gallium impurity at the CSL Σ5 (210)[001] symmetric tilt boundary in fcc silver, 0.75 nm² per solute atom / DFT (r2SCAN) (remark: not checked against measurements) / solute segregation energy at the fracture surface, lowest-energy site of both surfaces, relative to a substitutional site in bulk Ag (negative means attraction to the surface): -0.30 eV